Calculated properties

Calculations on a short-circuited TiN(111)/Al0.67Sc0.33N(0001)/TiN(111) capacitor with a wurtzite film and Ti-terminated electrodes (8 cation planes thick, ordered alloy with zigzag chains of the rarer cation, rock-salt TiN strained to fit the film, single domain, with Ga in place of all the outermost cations at its top interface) with PBEsol on r2SCAN+rVV10 geometries (remark: not checked against measurements; the electrode is strained by up to 5.6%; an interface reacted; carriers spilled into the film in r2SCAN+rVV10, so barriers and fields reflect a pinned band edge, not the interface) yield an average electron barrier of the two contacts, poled up minus poled down of -0.05 eV. Calculations on the etch step (*N)2(*NH)ZrF + HF(g) + H2O(g) → (*N)2ZrF2···*NH2 + H2O(g) (HF adding across the Zr-N back bond (to *NH), with H2O as the proton's relay; Zr in place of the reacting Si atom; the site also has a dative bond to *NH) on β-Si3N4(0001) with 6.0 NH2 and 6.0 NH per nm² (1.50 nm² cell) with r2SCAN+rVV10 (remark: a proton is already shared or passed in the adsorbed state) yield a ZPE(TS) − ZPE(adsorbed reactant) of 0.02 eV and a zero-point energy correction to the co-adsorption energy of the two reactant molecules of 0.12 eV. Calculations on an O atom (bonded to 3 In; 3.25 Å from the defect) at an O vacancy holding one H (charge -1; as H on metal; the missing O was bonded to 2 In and 1 Ga; nearest metals Ga at 1.6 Å, In at 1.7 Å, In at 2.4 Å, Zn at 3.3 Å and Zn at 3.7 Å) in amorphous multicomponent oxide with In, Ga and Zn cations in a mole ratio of 5:1:6 with r²SCAN (remark: not checked against measurements; a learned potential made the glass; it may ionize in a larger cell; metals trap two of the electrons, and in HSE06 such forms are almost never as stable as charge +1; without the cell's charged background, about 0.2 eV higher per unit of positive charge; with the core hole its sign may differ) yield an initial-state ΔBE(O 1s) vs. the O mean in the defect-free film of -0.38 eV and an initial-state chemical shift of the O 1s XPS binding energy from the same atom's defect-free value of -0.06 eV. Calculations on the W_Hf defect in ordered Hf0.5Zr0.5O2 (Pc) (polar orthorhombic phase, Hf and Zr in alternate (001) planes, charge +1, spin 1/2, about C1 symmetry, nucleus: W with 7 O at 1.93 to 2.21 Å, part of the defect and with the most spin) with DD-PBE0 on HSE06 geometries (remark: transition-metal guests' couplings missed their lab check; much of the isotropic part may be the PAW potential's error; the PAW potential made test molecules' isotropic parts too large; the orbital term is left out, and may be large; the isotropic part lacks core polarization) yield a ¹⁸³W isotropic hyperfine coupling constant of -192 MHz. With PBEsol on r2SCAN geometries, we obtain for Fe on Ti's site in TiSi2 (Cmcm) (remark: not checked against measurements) a Fe impurity formation energy, referenced to bulk Fe and bulk Ti of 2.45 eV. Calculations on the etch step (*O)SiF3 + HF(g) + NH3(g) → *OH + NH3(g) + SiF4(g) (HF breaking the last Si-O back bond, with NH3 as the proton's relay; once the site has reacted with 2 HF) on α-cristobalite SiO2(101) surface with 4.9 NH2 groups per nm² (1.63 nm² cell) with transition-state theory on RPBE//r2SCAN+rVV10 (remark: r2SCAN+rVV10 missed its lab check on barriers; the surface is metastable, as it has a lower form; this method's largest rise lies between other states) yield a log10 of the first-order rate constant in s⁻¹ for crossing the barrier, starting from an intermediate, at 25 °C of 8.8. Calculations on the (Y_Hf + Si_Hf) complex in ferroelectric orthorhombic HfO2 (in its lowest form at each charge) with HSE (remark: the pair may not be bound; not checked against measurements) yield a ΔV_rel (q = -3, EF = EV) of 16.2 Å³, a defect relaxation volume in charge state -3 at EF = E_CBM of 11.9 Å³, a ∂E^f/∂ε_biax, (001) plane, tensile ε > 0, q = -3, EF = VBM of -361 meV/% and a dE_f/dε (uniaxial stress ∥ [100], tensile ε > 0, q = -3, EF = E_VBM) of -56 meV/%. With r2SCAN+rVV10, we obtain for non-polar orthorhombic (Pbcn) Hf0.5Zr0.5O2 with Ge on 3.12% of the cation sites and Ti on 3.12% of the cation sites (stress-free, one quasi-random Hf15Zr15GeTiO64 cell) an effective coordination number of Ge of 5.9, an average first-shell bond length of Ge of 1.920 angstrom, an effective coordination number of Hf of 5.8, an average first-shell bond length of Hf of 2.078 angstrom, an effective coordination number of Zr of 5.8 and an average first-shell bond length of Zr of 2.096 angstrom. With r²SCAN, we obtain for the (Si_Y + N_O) complex in bixbyite Y2O3 (charge +2, C1 symmetry, local vibrational mode: the 5th highest of 5, mainly a stretch of O-N) (remark: its lab check passed, but had no case like this; may lie within the host's longitudinal optical band) a harmonic vibrational wavenumber of 655 cm^-1, a harmonic frequency ω with nitrogen-15 substituted for the defect's nitrogen-14 atom of 647 cm^-1 and an ω_harm (¹⁶O→¹⁸O, one O at 1.60 Å from defect N) of 636 cm^-1. Calculations on the Ru_Ga defect in zinc-blende GaP (F-43m) (charge -1, spin 1, about C3v symmetry, nucleus: P with 4 Ga at 2.35 to 2.37 Å, 5.95 Å from the atom with the most spin, mean of 6 alike) with PBEsol on HSE06 geometries (remark: the ground state is unsure) yield a local spin population from Voronoi analysis of 0.026 electrons. With r2SCAN+rVV10, we obtain for Pca21 ZrO2 with N replacing 3.12% of the anions and Cl replacing 3.12% of the anions (stress-free, Zr32O60N2Cl2 cell, single domain, axis 1 the long one and 3 along the polarization as counted from fluorite) a clamped-ion term e33^(0) of 0.61 C/m², an internal-strain term of e33 of -2.18 C/m² and a clamped-ion component C33 of the elastic tensor of 409 GPa. With r²SCAN, we obtain for the (N_O + Ga_Ge) complex in rutile GeO2 (charge +4, C1 symmetry, local vibrational mode: the highest of 2 found about its light atoms, mainly a stretch of O-N) a fraction of the mode's kinetic energy localized on the defect's N atom of 0.52, a fraction of the mode's kinetic energy on one O atom 1.26 Å from the defect N atom of 0.37, a fraction of the mode's kinetic energy on one O atom 1.28 Å from the defect N atom of 0.10 and a vibration angle of the defect's N atom with respect to the c-axis of 55 °. Calculations on the reaction Rh(acac)(cod)(g) → Rh(s) + cod(g) + 4/5 Hacac(g) + 3/10 C2H2(g) + 2/5 CO(g) (Hacac: acetylacetone (enol), acac: acetylacetonate, cod: 1,5-cyclooctadiene) with optB88-vdW//rev-vdW-DF2 (remark: this method missed its lab check, putting depositions too far uphill) yield an electronic reaction energy ΔEr of 1.35 eV, a ΔG at 200 °C with each gas at 1 bar of -0.08 eV, a ΔG at 300 °C with each gas at 1 bar of -0.35 eV and a ΔG at 400 °C with each gas at 1 bar of -0.62 eV. Calculations on atomic Cl adsorbed on Si-terminated NiSi2(111) precovered with 6.1 I per nm² (1.15 nm² cell) with rev-vdW-DF2 (remark: this method missed its lab check on clean surfaces) yield an energy of adsorption (negative = exothermic) of -3.27 eV and a change in adsorption energy relative to the clean surface (positive = weaker binding) of 0.31 eV. With CCSD(T)//ωB97X-D3(BJ), we obtain for dissociative ionization of gaseous Pt(C2H4)(CO)2 by electron impact to give Pt(C2H4)(CO) + CO⁺ + 2 e⁻ (remark: not checked against measurements) a thermochemical threshold Eth(0 K) of 15.26 eV. With ωB97M-V/C-PCM//B3LYP-D4, we obtain for rupture of the silicon–oxygen bond of the low-k organosilicate model compound Si(CH3)(OH)2-OSiH3 by the combined action of H3PO4 and H3O⁺ in an aqueous medium (3 further explicit waters, etchant at 1 mol/L, its parts already together, associative path) (remark: this method missed its lab check; the change with temperature is unreliable) a log10 of the per-bond transition state theory rate in s⁻¹ at 80 °C with 1 M preformed etchant complex of -3.1 and a log10 of the per-bond transition state theory rate in s⁻¹ at 160 °C with 1 M preformed etchant complex of -2.3. With ωB97X-D3(BJ), we obtain for the reaction of WO(CH3O)3Cl with CH3OH to form WO(CH3O)4 and HCl in the gas phase a W–Cl bond distance (reacting bond, first reactant) of 2.37 angstrom, a W–Cl Mayer bond order in the first reactant (reacting bond) of 0.91, a q_Hirshfeld(W) in the first reactant of 0.83 e, an internuclear distance of the reacting H–O bond in the second reactant of 0.96 angstrom and a Mayer bond order of the reacting H-O bond in the second reactant of 0.98. Calculations on perovskite-phase BaTiO3 with Na occupying 1 of the Ba sites and Ta occupying 1 of the Ti sites in 8 formula units (one quasi-random cell, stress-free, space group Cm, pseudocubic axes a ≤ b ≤ c, single domain at 0 K and fixed strain) with GGA-PBEsol (remark: the same calculation in r2SCAN+rVV10 missed its lab check; the cell is polar, so this may be a frozen ferroelectric's response) yield a smallest principal static dielectric constant εs,min of 41.6, an intermediate principal value of the static permittivity tensor of 66.6 and a maximum principal static relative permittivity of 70.2. Calculations on an In vacancy close to the interface between HfO2 and the In-terminated InAs(001) surface (6.7 Å into the InAs from interface 2, the lower cation-terminated (001) face of InAs against HfO2, at a site bonded to 4 As) with HSE (remark: one site in one model; one charge is only metastable; this method missed its lab check) yield a trap energy ET − Ev in InAs band-edge reference, vertical transition -2 → -3 of 1.03 eV, a reorganisation energy released in charge state -3 after vertical charge transition from -2 of 0.45 eV, a trap energy ET − Ev in InAs band-edge reference, vertical transition -3 → -2 of 0.35 eV, a reorganisation energy released in charge state -2 after vertical charge transition from -3 of 0.23 eV and a configuration-coordinate difference ΔQ between the -2 and -3 charge states of 5.5 amu^½ Å. Calculations on cyclo[C(CH3)(SiH3)CHCHCHCH]* + * → cyclo[C(CH3)(SiH2)CHCHCHCH]* + H* on Si-terminated ZrSi2(021), Miller indices referred to axes with c < a < b with harmonic transition-state theory on rev-vdW-DF2 (remark: this method missed its lab check on barriers) yield a log10 k_fwd (s⁻¹) at 200 °C of 11.4, a log10 k_fwd (s⁻¹) at 300 °C of 11.8, a log10 k_fwd (s⁻¹) at 400 °C of 12.0, a base-10 logarithm of the per-site reverse rate constant in s⁻¹ at 300 °C and unit coverages of 3.6 and a base-10 logarithm of the reactive sticking coefficient at 300 °C of 0.0. With r2SCAN ΔSCF on r2SCAN+rVV10 geometries, we obtain for a C atom (in C5HF6O2; bonded to O and 2 C; one of 2 alike) of reacted hexafluoroacetylacetone (enol) (split into C5HF6O2 (on Cu) and H (on O)) on bare Cu2O(111) (coverage 0.81 per nm²) (remark: not checked against measurements; another termination may be more stable; the surface is metastable, as it has a lower form; includes a rearrangement of the slab; other products may be lower) an initial-state part of the C 1s shift (relative to C bonded to O and 2 C in gaseous Hhfac, a mean over 2 such atoms) of 0.10 eV. Calculations on an H atom (neighbours Ga at 1.59 Å (which has 3 O), Ga at 2.02 Å (4 O); nearest O at 2.35 and 2.50 Å) at an O vacancy holding two H (charge +2; as one H on metal and a hydroxyl; the missing O was bonded to 3 Ga; nearest metals Ga at 1.8 Å, Ga at 2.1 Å, Ga at 2.1 Å, Ga at 3.1 Å and Ga at 3.6 Å) in amorphous In-Ga mixed oxide with a molar In-to-Ga ratio of 1:5 with HSE06 on r2SCAN geometries (remark: such values missed their lab check, which had only other elements; a learned potential made the glass) yield a C_Q(²H) of 0.076 MHz and an electric-field-gradient (EFG) asymmetry η of 0.34. With LAK on r2SCAN geometries, we obtain for a Zn atom (bonded to 4 O; to 5 O without the defect; 2.96 Å from the defect) at interstitial H (charge -1; as H on metal; nearest metals In at 2.0 Å, In at 2.1 Å, In at 2.8 Å, In at 3.0 Å and Zn at 3.0 Å) in amorphous In-Zn mixed oxide with a molar In-to-Zn ratio of 2:1 (remark: such values missed their lab check; a learned potential made the glass; usually not the lowest form at this charge; includes a lasting rearrangement of the glass) a zinc-67 quadrupolar coupling C_Q of -36.9 MHz. Calculations on a shorted capacitor of polar (Pca21) Hf0.5Zr0.5O2 (001) on Ti-ended TiN(111) and under Ta-ended TaN(111) (8 cation planes thick, ordered alloy, rock-salt TiN and rock-salt TaN strained to fit the film, abrupt single-domain model, polarization counted from cubic fluorite, polarized away from the top interface) with TASK on r2SCAN+rVV10 geometries (remark: not checked against measurements; an electrode reconstructed; the film became distorted at an interface) yield an out-of-plane E-field in the film (negative if depolarizing) of -4.6 MV/cm.